1. low-density a-InGaZnO4 (ρ = 5.24 g/cm³), Zn atom (bonded to 4 O; 2.76 Å from the defect) at an O vacancy (charge +2; the missing O was bonded to 3 In and 1 Zn; nearest metals In at 2.4 Å, In at 2.6 Å, Zn at 2.8 Å, In at 3.2 Å and Zn at 3.3 Å): r2SCAN meta-GGA (remark: not checked against measurements; a learned potential made the glass; includes a lasting rearrangement of the glass; without the cell's charged background, about 0.2 eV higher per unit of positive charge; with the core hole its sign may differ) Zn 1s binding energy shift in the initial-state approximation, relative to the Zn mean in the pristine film 0.00 eV, initial-state Zn 1s core-level binding energy shift relative to the same atom in the defect-free structure 0.15 eV
2. Ga-Zn-O in the amorphous phase (Ga:Zn at. ratio 1:2), Zn atom (bonded to 4 O; 3.77 Å from the defect) at interstitial H (charge +1; as a hydroxyl; nearest metals Zn at 2.5 Å, Zn at 2.7 Å, Zn at 2.8 Å, Ga at 2.8 Å and Ga at 3.1 Å): r2SCAN meta-GGA (remark: not checked against measurements; a learned potential made the glass; includes a lasting rearrangement of the glass; without the cell's charged background, about 0.2 eV higher per unit of positive charge; with the core hole its sign may differ) Zn 1s binding energy shift in the initial-state approximation, relative to the Zn mean in the pristine film -0.01 eV, initial-state Zn 1s core-level binding energy shift relative to the same atom in the defect-free structure 0.02 eV
3. Ga-Zn-O in the amorphous phase (Ga:Zn at. ratio 1:5), Zn atom (bonded to 4 O; 3.38 Å from the defect) at an O vacancy (charge 0; the missing O was bonded to 2 Ga and 1 Zn; nearest metals Ga at 1.4 Å, Ga at 1.6 Å, Zn at 1.7 Å, Zn at 3.3 Å and Zn at 3.4 Å): r2SCAN meta-GGA (remark: not checked against measurements; a learned potential made the glass; with the core hole its sign may differ) Zn 1s binding energy shift in the initial-state approximation, relative to the Zn mean in the pristine film -0.41 eV, initial-state Zn 1s core-level binding energy shift relative to the same atom in the defect-free structure -0.02 eV
4. amorphous In-Ga-Zn oxide (In:Ga:Zn = 3:1:2), Zn atom (bonded to 4 O; 3.63 Å from the defect) at an O vacancy holding two H (charge +2; as one H on metal and a hydroxyl; the missing O was bonded to 2 In and 1 Ga; nearest metals In at 2.1 Å, In at 2.4 Å, Ga at 2.4 Å, Ga at 3.2 Å and Zn at 3.5 Å): r2SCAN meta-GGA (remark: not checked against measurements; a learned potential made the glass; without the cell's charged background, about 0.2 eV higher per unit of positive charge; with the core hole its sign may differ) Zn 1s binding energy shift in the initial-state approximation, relative to the Zn mean in the pristine film 0.06 eV, initial-state Zn 1s core-level binding energy shift relative to the same atom in the defect-free structure -0.05 eV
5. In-Zn-O in the amorphous phase (In:Zn at. ratio 1:3), Zn atom (bonded to 3 O; to 4 O without the defect; 2.51 Å from the defect) at an O vacancy holding two H (charge +2; as one H on metal and a hydroxyl; the missing O was bonded to 1 In and 3 Zn; nearest metals Zn at 1.9 Å, Zn at 1.9 Å, In at 2.4 Å, Zn at 2.5 Å and Zn at 3.0 Å): r2SCAN meta-GGA (remark: not checked against measurements; a learned potential made the glass; without the cell's charged background, about 0.2 eV higher per unit of positive charge; with the core hole its sign may differ) Zn 1s binding energy shift in the initial-state approximation, relative to the Zn mean in the pristine film 0.62 eV, initial-state Zn 1s core-level binding energy shift relative to the same atom in the defect-free structure 0.77 eV
6. amorphous In-Ga-Zn oxide (In:Ga:Zn = 1:3:2), Zn atom (bonded to 4 O; 3.96 Å from the defect) at interstitial H (charge -1; as H on metal; nearest metals Ga at 1.6 Å, Zn at 1.8 Å, Ga at 3.0 Å, Ga at 3.3 Å and Zn at 3.4 Å): r2SCAN meta-GGA (remark: not checked against measurements; a learned potential made the glass; usually not the lowest form at this charge; without the cell's charged background, about 0.2 eV higher per unit of positive charge; with the core hole its sign may differ) Zn 1s binding energy shift in the initial-state approximation, relative to the Zn mean in the pristine film 0.55 eV, initial-state Zn 1s core-level binding energy shift relative to the same atom in the defect-free structure -0.17 eV
7. In-Ga-Zn oxide (amorphous, 1:1:4 metal atomic ratio), Zn atom (bonded to 4 O; 3.12 Å from the defect) at an O vacancy (charge +2; the missing O was bonded to 1 In and 3 Zn; nearest metals In at 2.0 Å, Zn at 2.4 Å, Zn at 2.4 Å, Zn at 2.5 Å and Zn at 3.1 Å): r2SCAN meta-GGA (remark: not checked against measurements; a learned potential made the glass; without the cell's charged background, about 0.2 eV higher per unit of positive charge; with the core hole its sign may differ) Zn 1s binding energy shift in the initial-state approximation, relative to the Zn mean in the pristine film 0.39 eV, initial-state Zn 1s core-level binding energy shift relative to the same atom in the defect-free structure 0.13 eV
8. In-Ga-Zn oxide (amorphous, 4:2:3 metal atomic ratio), Zn atom (bonded to 4 O; 2.46 Å from the defect) at interstitial H (charge +1; as a hydroxyl; nearest metals Zn at 2.4 Å, Zn at 2.5 Å, Ga at 2.6 Å, In at 2.7 Å and In at 2.8 Å): r2SCAN meta-GGA (remark: not checked against measurements; a learned potential made the glass; without the cell's charged background, about 0.2 eV higher per unit of positive charge; with the core hole its sign may differ) Zn 1s binding energy shift in the initial-state approximation, relative to the Zn mean in the pristine film -0.15 eV, initial-state Zn 1s core-level binding energy shift relative to the same atom in the defect-free structure 0.15 eV